Q: What does binary-encounter-Bethe (BEB) theory on G0W0 levels//ωB97X-D3(BJ) give for gaseous Mn(EtCp)2 (name: bis(ethylcyclopentadienyl)manganese) (remark: not checked against measurements; a ground state's spin is unsure)?
A: The σ_max (total electron-impact ionization) is 41.1 Å² and the E(σ_max) for electron-impact ionization is 74 eV.

Q: What does binary-encounter-Bethe (BEB) theory on G0W0 levels//ωB97X-D3(BJ) give for gaseous SiH3(SiMe3) (name: (trimethylsilyl)silane) (remark: this method missed its lab check)?
A: The σ_max (total electron-impact ionization) is 18.0 Å².

Q: What does binary-encounter-Bethe (BEB) theory on Hartree-Fock orbitals with an ωB97M-V threshold give for gaseous Se(vinyl) (name: vinylselenium) (remark: this method missed its lab check)?
A: The σ_max (total electron-impact ionization) is 8.89 Å².

Task: estimate the binary-encounter-Bethe (BEB) theory on Hartree-Fock orbitals with an ωB97M-V threshold result for gaseous In(OH)3 (name: trihydroxoindium) (remark: this method missed its lab check).
Answer: σ_max (total electron-impact ionization) 9.58 Å²

Q: What does binary-encounter-Bethe (BEB) theory on G0W0 levels//ωB97X-D3(BJ) give for gaseous Zn(allyl)Cl (name: (allyl)chlorozinc) (remark: this method missed its lab check)?
A: The σ_max (total electron-impact ionization) is 14.2 Å².

Q: What does binary-encounter-Bethe (BEB) theory on G0W0 levels//ωB97X-D3(BJ) give for gaseous GaI (name: gallium monoiodide) (remark: this method missed its lab check)?
A: The σ_max (total electron-impact ionization) is 9.54 Å².

Task: estimate the binary-encounter-Bethe (BEB) theory on Hartree-Fock orbitals with an ωB97M-V threshold result for gaseous SnCl2(C2H4) (name: dichloro(ethylene)tin) (remark: this method missed its lab check).
Answer: σ_max (total electron-impact ionization) 15.3 Å²

Q: What does binary-encounter-Bethe (BEB) theory on G0W0 levels//ωB97X-D3(BJ) give for gaseous BCl3(py) (name: trichloro(pyridine)boron) (remark: this method missed its lab check)?
A: The σ_max (total electron-impact ionization) is 25.2 Å².

Task: estimate the binary-encounter-Bethe (BEB) theory on G0W0 levels//ωB97X-D3(BJ) result for gaseous HOCO (name: hydroxyformyl radical) (remark: this method missed its lab check).
Answer: σ_max (total electron-impact ionization) 4.95 Å²

Task: estimate the binary-encounter-Bethe (BEB) theory on G0W0 levels//ωB97X-D3(BJ) result for gaseous Co(OH) (name: hydroxocobalt) (remark: not checked against measurements; spin-contaminated).
Answer: σ_max (total electron-impact ionization) 6.65 Å² and E(σ_max) for electron-impact ionization 101 eV

Q: What does binary-encounter-Bethe (BEB) theory on G0W0 levels//ωB97X-D3(BJ) give for gaseous Zn(NH2) (name: amidozinc) (remark: this method missed its lab check)?
A: The σ_max (total electron-impact ionization) is 6.28 Å².

Task: estimate the binary-encounter-Bethe (BEB) theory on Hartree-Fock orbitals with an ωB97M-V threshold result for gaseous GaHEt2 (name: diethylhydridogallium) (remark: this method missed its lab check).
Answer: σ_max (total electron-impact ionization) 14.8 Å²

Task: estimate the binary-encounter-Bethe (BEB) theory on Hartree-Fock orbitals with an ωB97M-V threshold result for gaseous Ge(OMe)2 (name: dimethoxogermanium) (remark: this method missed its lab check).
Answer: σ_max (total electron-impact ionization) 11.6 Å²

Task: estimate the binary-encounter-Bethe (BEB) theory on Hartree-Fock orbitals with an ωB97M-V threshold result for gaseous AlF3(PMe3) (name: trifluoro(trimethylphosphine)aluminium) (remark: this method missed its lab check).
Answer: σ_max (total electron-impact ionization) 15.4 Å²

Q: What does binary-encounter-Bethe (BEB) theory on G0W0 levels//ωB97X-D3(BJ) give for gaseous RuF2(CO)4 (name: tetracarbonyldifluororuthenium) (remark: not checked against measurements)?
A: The σ_max (total electron-impact ionization) is 19.3 Å² and the E(σ_max) for electron-impact ionization is 98 eV.

Q: What does binary-encounter-Bethe (BEB) theory on G0W0 levels//ωB97X-D3(BJ) give for gaseous OsF6 (name: osmium hexafluoride) (remark: not checked against measurements)?
A: The σ_max (total electron-impact ionization) is 11.4 Å² and the E(σ_max) for electron-impact ionization is 117 eV.